Simulation summary

| Formula | Space group | System | experiment | Functional | Surface energy γ [J m-2] |
|---|---|---|---|---|---|
| beta-Sn | I41/amd | (101) surface, 11.3 Å film | Sn (I41/amd): mean surface energy = 0.685 J/m² (in Sn vapour, wire stretching) | DFT-PBE | 0.38 |